Calculated properties

- BiAl2AsO6 in P-1, (0 0 1) facet: DFT (r2SCAN) surface energy 0.06 J/m²
- In3SbAsP in Cm, carriers: electrons: hybrid DFT (HSE06) least vertical distance from the electrons' band to the next, near its edge, in HSE06, up to 5 eV 1.74 eV